Li3TaO4 (P2/c) by r2SCAN -> shear modulus 61.5 GPa, E 153 GPa, Poisson ratio (ν) 0.25, mass density 5.92 g cm⁻³, modulus of hydrostatic compression 99.9 GPa, universal anisotropy factor AU 1.7
FeC6N2H4Br2 (Pmc2_1) by r2SCAN+rVV10 shifted to the HSE06 gap -> calculated excess of the optical onset over the energy gap 0.07 eV, direct absorption edge (α = 10 μm⁻¹) 2.44 eV, coefficient of direct absorption for 589 nm light 0.00 per μm, maximum theoretical PV efficiency for a 0.5-micrometer-thick absorber (direct absorption only) 14.0 %
SrMgCu4 (F-43m) by r2SCAN -> bare conduction-electron plasma energy Ep 4.44 eV, lowest-energy plasmon 8.90 eV, −Re(ε)/Im(ε) at a wavelength of 633 nm 0.98, fraction of incident sunlight absorbed by an opaque specimen 31 %, visible transmittance T_vis at a film thickness of 10 nm 37 %, mean imaginary dielectric constant ε₂ due to interband transitions at wavelengths of 800 to 2500 nm 36
BaLaRh (R-3m) by r2SCAN+rVV10 -> mean imaginary dielectric constant ε₂ due to interband transitions at wavelengths of 800 to 2500 nm 26
Cs2RbTl3Br6 (C2/m) by r2SCAN+rVV10 -> Cs-site Vzz -2.29 ×10²¹ V/m², asymmetry parameter of the electric field gradient at Cs 0.42, absolute value of the nuclear quadrupole coupling constant of cesium 0.190 MHz, highest zero-field quadrupole resonance frequency of the Cs nuclei 0.040 MHz, Rb-site Vzz -1.69 ×10²¹ V/m², asymmetry parameter of the electric field gradient at Rb 0.31
ZnBeTe2 (Pna21) by r2SCAN+rVV10 -> average volume of zinc atoms by Bader partitioning 16.5 Å^3, average volume of beryllium atoms by Bader partitioning 3.0 Å^3, average volume of tellurium atoms by Bader partitioning 40.4 Å^3
Tl2NiF4 (I4/mmm) by r2SCAN+U -> magnetic moment per atom 0.00 μ_B/atom
RbScTiBr6 (C2/c) by HSE06 -> size of the largest magnetic moment inside any titanium atomic sphere 1.62 Bohr magnetons
Ba8RhAg2 (C2/m) by r2SCAN+rVV10 -> magnetic moment per atom 0.07 μ_B/atom
Sr2Rh4InSn3 (P-4m2) by r2SCAN -> imaginary part of the interband dielectric function at 0.5 eV 83, imaginary part of the interband dielectric function at 0.75 eV 56, imaginary part of the interband dielectric function at 1 eV 34, imaginary part of the interband dielectric function at 1.25 eV 27, imaginary part of the interband dielectric function at 1.5 eV 19, imaginary part of the interband dielectric function at 2 eV 13
K3Tb2TmSe6 (C2/m) by r2SCAN+rVV10 -> minimum Tm–Se interatomic distance 2.84 Å, minimum Tb–Se interatomic distance 2.88 Å, minimum K–Se interatomic distance 3.25 Å
KCoAu3(CN)6 (P312) by r2SCAN -> E_form 0.14 eV/atom
CaYIn2 (P4/mmm) by r2SCAN -> imaginary part of the interband dielectric function at 3 eV 9.5, imaginary part of the interband dielectric function at 5 eV 5.2
Sc4Zr2Ga3N3 (C2/c) by r2SCAN -> average volume of scandium atoms by Bader partitioning 10.6 Å^3, average volume of zirconium atoms by Bader partitioning 14.4 Å^3, average volume of gallium atoms by Bader partitioning 26.1 Å^3, average volume of nitrogen atoms by Bader partitioning 13.8 Å^3
La3Au2As4 (C2/m) by r2SCAN+rVV10 (remark: metallic, and in good metals electrons carry most of the heat) -> B/G ratio 2.57, longitudinal elastic wave velocity (vl) 3.55 km s⁻¹, transverse acoustic velocity 1.80 km s⁻¹, Debye sound velocity vD 2.01 km s⁻¹, Debye temperature θD 206 K, lower limit of lattice thermal conductivity 0.47 W/(m·K)
ScIrCuIn (F-43m) by r2SCAN -> imaginary part of the interband dielectric function at 3 eV 16, imaginary part of the interband dielectric function at 5 eV 12
LaAcFeN3 (P2_1/m) by r2SCAN -> splitting between the top valence band and the next same-spin band 0.27 eV
LiAg2Al (Fm-3m) by r2SCAN -> E_form -0.22 eV/atom
TaNb2VSe8 (R3m) by r2SCAN+rVV10 -> Ta-site Vzz -17.6 ×10²¹ V/m², asymmetry parameter of the electric field gradient at Ta 0.00, absolute value of the nuclear quadrupole coupling constant of tantalum 1348 MHz, highest zero-field quadrupole resonance frequency of the Ta nuclei 289 MHz, V-site Vzz -6.26 ×10²¹ V/m², asymmetry parameter of the electric field gradient at V 0.00
Co5PdPt2 (I4/mmm) by r2SCAN -> magnitude of the Co spin magnetic moment with spin-orbit coupling 2.11 Bohr magnetons, magnitude of the Pd spin magnetic moment with spin-orbit coupling 0.34 Bohr magnetons, magnitude of the Pt spin magnetic moment with spin-orbit coupling 0.38 Bohr magnetons, total spin magnetic moment with spin-orbit coupling 10.96 μB per formula unit
TaFe4Al (F-43m) by r2SCAN -> R(450 nm) 53 %, R(550 nm) 57 %, R(633 nm) 56 %, R(650 nm) 58 %
SrIr4In6 (I-42m) by r2SCAN -> average volume of strontium atoms by Bader partitioning 19.3 Å^3, average volume of iridium atoms by Bader partitioning 23.7 Å^3, average volume of indium atoms by Bader partitioning 21.5 Å^3
MgSbS2Cl (C2/m) by HSE06 -> calculated energy gap 2.75 eV
Pd3Au2Zn2 (R-3m) by r2SCAN -> volume-specific absorption cross-section σ_abs/V of a small sphere in H₂O (400–700 nm) 21 μm²/μm³, volume-specific absorption cross-section σ_abs/V of a small sphere in H₂O (700–1350 nm) 5.8 μm²/μm³